Simulation summary

When La3GeS2 (Immm) is calculated with r2SCAN+SOC, the average volume per atom is 27 Å^3/atom.